| Crystal | Symmetry | System | Method | Lattice constant a [Å] | Lattice constant c [Å] | Density [g/cm³] | Mean distance to the nearest neighbour [Å] | Shortest distance from Sb to its first shell of neighbours [Å] | Longest distance from Sb to its first shell of neighbours [Å] |
|---|---|---|---|---|---|---|---|---|---|
| BiSbSeTe$_{2}$ | R3m, No. 160 | +2.4% isotropic strain within the (0001) plane | PBE+D3(BJ) | 4.346 | 28.72 | 7.052 | 3.040 | 3.016 | 3.035 |